First-principles data

Crystal  System  Theory  Remark  Back bonds broken per computational cell
S/Ag(111) with 4.6 S atoms nm⁻² adsorbed on the originally clean surface  0.86 nm² cell  r2SCAN+rVV10  a rebuilt layer, which a real surface needn't reach  8
bare buckled-dimer Si(100), p(2×2) cell, following HCl adsorption to 5.1 × 10¹⁴ molecules cm⁻²  1.18 nm² cell  r2SCAN+rVV10  a rebuilt layer, which a real surface needn't reach  3
VN(100), bare before modification, with each of 6.0 N per nm² replaced by 3 Cl  0.67 nm² cell  r2SCAN+rVV10  a rebuilt layer, which a real surface needn't reach; its electronic state is in doubt  7
rearranged bare monoclinic ZrO<sub>2</sub>(001) after adsorption of 2.8 HCl/nm²  1.07 nm² cell  r2SCAN+rVV10  a rebuilt layer, which a real surface needn't reach  1
initially bare bixbyite Y<sub>2</sub>O<sub>3</sub>(111) carrying 0.5 substitutional S per nm² on O sites  1.94 nm² cell  r2SCAN+rVV10  -  0
initially bare ZrN(100), after replacing 2.4 N per nm² by 3 F each  0.84 nm² cell  r2SCAN+rVV10  -  0
W(110), with half a layer of O in threefold hollows (2×1), after adsorbing 10.6 Cl per nm²  1.13 nm² cell  r2SCAN+rVV10  a rebuilt layer, which a real surface needn't reach  9
initially bare β-Si3N4(10-10), after adsorbing 4.5 HBr per nm²  1.32 nm² cell  r2SCAN+rVV10  a rebuilt layer, which a real surface needn't reach  3
H/Rh(100) with 10.5 H atoms nm⁻² adsorbed on the originally clean surface  1.15 nm² cell  r2SCAN+rVV10  its electronic state is in doubt; r2SCAN+rVV10's magnetism here may be an artefact  0
S/Nb(110) with 3.3 S atoms nm⁻² adsorbed on the originally clean surface  0.92 nm² cell  r2SCAN+rVV10  -  0
GaN(10-10) with 1.0 × 10¹⁴ OH cm⁻² replaced by Cl, starting from one OH per top Ga and one H per top N  0.99 nm² cell  r2SCAN+rVV10  -  0